crystal & case & functional & remark & result \\
\hline
bare TiN(100) surface & surface Ti atom (bonded to 5 N, and to N of the adsorbate; 0.2 Å above the adsorbate-free surface's top heavy atom) beside intact adsorbed NO, coverage 0.86 × 10¹⁴ cm⁻² & r2SCAN ΔSCF on r2SCAN+rVV10 geometries & its lab check passed, but had no case like this & Ti 2p3/2 CLS relative to the substrate component -0.09 eV; initial-state part of BE(Ti 2p3/2) − BE(substrate Ti 2p3/2) -0.52 eV; final-state contribution to the Ti 2p3/2 core-level shift relative to the substrate peak 0.43 eV \\
interstitial hydrogen near the interface between Si4O5N2 and Si(001) & 4.3 Å inside a-Si4O5N2 from interface 1, coordinated by 1 N (q = +1) or 1 Si (q = -1) & TASK & one site in one model; shallow levels aren't counted & stable charge state q for E_F = E_V (Si) 1 e; thermodynamically stable charge state for E_F at the Si CBM -1 e \\